Simulation summary

When interstitial Te in Zn2TeSe [Cm] is calculated with r2SCAN+rVV10 with HSE06 band edges, the unpaired electrons (charge +2) is 0.00, the unpaired electrons (charge +1) is 1 and the unpaired electrons (charge 0) is 0.00. When a Vac_P center in Al₂Ga₃P₃S₃ [No. 25] (1c site (0.5, 0, 0.74)) is calculated with r2SCAN with HSE06 band edges (remark: further charges may be stable), the unpaired electrons (charge +3) is 0.00, the unpaired electrons (charge +1) is 0.00, the unpaired electrons (charge 0) is 1, the unpaired electrons (charge -1) is 0.00 and the unpaired electrons (charge -3) is 0.00. We ran r2SCAN with HSE06 band edges on Cu on Pd's site in BiCuPdSe3 [P212121] (remark: further charges may be stable) and found that its unpaired electrons (charge 0) is 1 and its unpaired electrons (charge -1) is 0.00. When a N_S center in CdS [No. 186] (Wyckoff position 2b at (1/3, 2/3, 0.44)) is calculated with r2SCAN+rVV10 with HSE06 band edges, the unpaired electrons (charge +3) is 2, the unpaired electrons (charge +2) is 1, the unpaired electrons (charge +1) is 0.00, the unpaired electrons (charge 0) is 1 and the unpaired electrons (charge -1) is 0.00.